Simulation summary

bixbyite In2O3 [Ia-3], Ga_In-N_O, charge 0, spin 1/2, on the In site with 6 O at a mean 2.19 Å, about C1 symmetry, nucleus: In with 5 O at 2.15 to 2.23 Å and 1 N at 2.18 Å, 2.18 Å from the atom with the most spin / DD-PBE0 on HSE06 geometries (remark: the sign means little, as η is near 1) / quadrupole coupling eQVzz/h of ¹¹⁵In 137 MHz